compound	symmetry	system	functional	remark	result
CaScTiPt2	I-4m2	Nb incorporated on the Sc sublattice (NbSc), site fraction 1/5	r2SCAN	-	lattice parameter along the a axis 4.430 angstrom; c 10.76 angstrom; average distance from the dopant site to its 4 nearest neighbors 2.535 angstrom; relative change in volume per atom -0.442 %
SrAg2Te2	P-3m1	(11-20)-oriented surface, t_film = 11.6 Å	SevenNet-l3i5 (machine-learned potential)	-	surface formation energy 0.31 J m⁻²
Sc4IrPt2Zn	R-3m	-	r2SCAN	-	lattice parameter along the a axis 4.622 angstrom; c 22.78 angstrom
Ga2SeTe2	Cc	Cl incorporated on the Se sublattice (ClSe), site fraction 1/6	PBEsol	-	ΔE_sub -0.02 eV
In4GaAs3Sb2	Cm	-	HSEsol	-	calculated energy gap between occupied and unoccupied states 0.000 eV
Ti5NbC3	C2/m	Hf incorporated on the Ti sublattice (HfTi) (site 2 of 4), site fraction 1/20	r2SCAN+SOC	doubtful: it includes the strain energy of another functional's geometry	ΔE_sub 0.24 eV
Ba3SrPt3	R-3	neutral Sr interstitial, 28-atom cell	OFR2	-	electronic DOS in a window of about ±0.4 eV centered on the Fermi energy 0.498 states/eV per atom
ordered Zr0.25Ti1.75O	P3m1	-	PBEsol	-	electronic DOS in a window of about ±0.4 eV centered on the Fermi energy 0.451 states/eV per atom; mixing enthalpy with respect to P-3m1 Ti2O and P-3m1 Zr2O 30.08 meV/atom
MgHf2Ni4Al	P-3m1	-	rMS-RPBEl	-	electronic DOS in a window of about ±0.2 eV centered on the Fermi energy 0.618 states/eV per atom
Ir2CuZn	P4mm	neutral antisite Zn on the Ir sublattice (ZnIr) (next to 4 Cu and 8 Ir), 32-site supercell	TM	-	electronic DOS in a window of about ±0.4 eV centered on the Fermi energy 0.661 states/eV per atom
AuCu4Sn3	Pmm2	neutral Sn vacancy (site 1 of 3), 32-atom cell, from the pure elements	HSE06	doubtful: it includes the strain energy of another functional's geometry	formation energy 1.56 eV
Ca4MgAg	P4/mmm	Au incorporated on the Ag sublattice (AuAg), site fraction 1/4	mBEEF	-	electronic DOS in a window of about ±0.4 eV centered on the Fermi energy 0.830 states/eV per atom
PdTeO3	P21/m	two-dimensional structure, 2-layer-thick film	r2SCAN	-	ionization energy 4.67 eV
CoPtNi2	I-4m2	(1 0 0)-oriented surface, t_film = 9.0 Å	HISS	doubtful: the cells may be in different spin or electronic states, so their differences needn't come from the stated change	electronic DOS in a window of about ±0.2 eV centered on the Fermi energy 0.264 states/eV per atom; spin polarization ratio near the Fermi energy -19.14 %; largest single-site spin moment (m_max) 2.496 μB
RbCaCO3F	P-6m2	-	PBEsol	without LO-TO splitting	highest Γ-point phonon frequency 1462 1/cm
AgCu15Al4	P4/mmm	Ge incorporated on the Al sublattice (GeAl) (site 2 of 2), 25% Ge doping	r2SCAN	-	electronic DOS in a window of about ±0.4 eV centered on the Fermi energy 0.282 states/eV per atom